Simulation summary

LaNiN (space group P42/mmc), Cl_N, substituted fraction x = 1/8 by DFT-r2SCAN (remark: doubtful) => substitution energy E_sub 1.36 eV
CaMg2P2O8 (space group P-3), (10-11) surface, 3.8 Å film by DFT-HSE06 => surface energy 0.52 J/m^2
(001) BiAsS3 surface (space group Pnma), 13.0 Å thin film by DFT-r2SCAN => ionisation energy 5.69 eV
VPd, thin (001)-oriented layer, thickness ≈ 12 Å, Ni substituted for the outermost Pd by OFR2 => computed energy gap 0.00 eV